alpha-quartz silica, complex of F substituting for O and a Si vacancy ($\mathrm{F_{O}}$–$\mathrm{V_{Si}}$), charge 0, C1 symmetry, local vibrational mode: the highest of 2, mainly a stretch of O-O, in a phonon gap
functional: PBEsol at r2SCAN's lattice
remark: its lab check passed, but had no case like this
ω$_{harm}$: 935 cm⁻¹

amorphous form of InGaZnO$_4$, Zn atom (bonded to 4 O; 3.74 Å from the defect) at an O vacancy holding one H (charge +1; as H on metal; the missing O was bonded to 1 Ga and 2 Zn; nearest metals Zn at 1.9 Å, Zn at 2.1 Å, Ga at 2.1 Å, Zn at 2.8 Å and In at 3.3 Å)
functional: LAK on r2SCAN geometries
remark: such values missed their lab check; a learned potential made the glass; includes a lasting rearrangement of the glass
C_Q(⁶⁷Zn): -20.1 MHz

lone Mo adatom on 3% biaxially compressed Rh(111)
functional: r2SCAN+rVV10
remark: not checked against measurements; the slab's magnetism may be an artefact
adatom migration barrier for hopping in the most favourable direction: 0.352 eV

gas-phase reaction La(Me-amd)3 + H2O → La(OH)(Me-amd)2 + HMe-amd, Me-amd: N,N'-dimethylacetamidinato
functional: PBE0-D3(BJ)
remark: not checked against measurements
reaction enthalpy change, ΔH$_{rxn}$ (298 K): 7.7 kJ mol⁻¹
ΔrS(298 K, 1 bar): 20 J/(mol K)